| Compound | Space group | Case | Theory | Result |
|---|---|---|---|---|
| ScNbO4 | P-4m2 | at 8 GPa | rev-vdW-DF2 | m_h* (harmonic average over directions) 1.174 m0 |
| YFeO3 | Pm-3m | - | PBE+U | maximum local spin moment 4.385 μB |
| Mn₂Fe₂PtNi₅ | P4mm, #99 | - | PBEsol | net spin moment 1.60 μB/atom |
| Sn₂AlBiO₆ | Fm3̄m, #225 | under 6 GPa pressure | SCAN | calculated smallest valence-to-conduction band gap at the same k-point 1.056 eV |